Calculated properties

a-InGaZnO₄ at a low density of 5.24 g/cm³, 96 O atoms, non-defective cell, melt-quench realization 1 / r2SCAN meta-GGA (remark: not checked against measurements; a learned potential made the glass) / standard deviation of per-atom O 1s binding-energy shifts in the initial-state approximation: 0.33 eV / minimum initial-state O 1s binding energy shift relative to the mean: -0.74 eV / initial-state EB,max − ⟨EB⟩ for the O 1s level of these atoms: 0.74 eV
HfO₂/SiO₂ doped with La on (001)-oriented Si, mean line of the regular O atoms inside the amorphous SiO2 on the channel's upper face in a stack / PBEsol on HSE06 geometries (remark: one small model of the interface) / site-to-site standard deviation of the initial-state O 1s binding energy shift: 0.16 eV